First-principles data

crystal, space group, system, functional, remark, result
ordered Ge0.5Si0.5O2, "Pmn21, #31", "(100) slab, 5.6 Å thick film", PBEsol, -, ionization energy 8.0 eV
NbWSe3Te, "P3m1, #156", "Ta_{W}, 1 out of 4", MACE-MPA-0 (machine-learned potential), doubtful: it includes the strain energy of another functional's geometry, substitution energy -0.9 eV
YSc2InN4, R3m, "neutral Y vacancy, 32-atom cell", PBE+rVV10L, -, calculated widest gap near the Fermi level 1.050 eV; calculated gap between filled and empty levels 0.000 eV
CdTiCl6, C2, "sheet, 2 layers", PBE+D3(BJ), -, cleavage energy 0.2 J/m2
AlTaO4, "C2/c, #15", -, revTPSS, -, calculated smallest direct gap 3.389 eV
ScAlO3, "R3c, #161", "(11-20) slab, 10.1 Å thick film", SevenNet-0 (machine-learned potential), -, surface energy 1.4 J/m2
ordered CuSe0.5Te0.5, "Pmm2, #25", "2D sheet, 2L", r2SCAN+rVV10, doubtful, work function 5.4 eV
CuPt-ordered Ga0.5In0.5As, -, "Va_{In}^{0}, supercell size: 28 atoms", PBEsol, -, calculated gap between filled and empty levels 0.000 eV